Computed values

bare Mo(110) versus amorphous Si3N4 with 4.3 NH2 and 4.3 NH per nm², initial uptake of bis(tert-butylimido)bis(dimethylamido)molybdenum after the inhibitor (dimethylamino)trimethylsilane (100 Pa; a full layer wherever it stays), precursor partial pressure 10 Pa | transition-state theory on r2SCAN+rVV10 (no better than guessing on published processes) (remark: this method missed its lab check on sticking probabilities; first steps on ideal surfaces, not a film's selectivity; one patch of a glass that a learned potential made; the slab has a lower form; this approach missed its lab check on selectivity; uptake on Mo(110) may be too low) | log10 of the uptake rate on Mo(110) over that on Si3N4 (150 °C): -7.2